Computed values

With DFT-r2SCAN, we obtain for monoclinic lithium stannate (space group C2/c) a mean phonon frequency ⟨ω⟩ for Li atoms of 301 1/cm, a mean phonon frequency ⟨ω⟩ for Sn atoms of 215 1/cm and a mean phonon frequency ⟨ω⟩ for O atoms of 425 1/cm. Calculations on electrons in Rb2Pt3S4 (space group Fmmm) with r²SCAN with spin–orbit coupling yield a thermopower at room temperature for a doping level of 1e+18 cm⁻³ of -601 uV/K, a thermopower at room temperature for a doping level of 1e+19 cm⁻³ of -404 uV/K, a thermopower at room temperature for a doping level of 1e+20 cm⁻³ of -220 uV/K and a thermopower at room temperature for a doping level of 1e+21 cm⁻³ of -84 uV/K.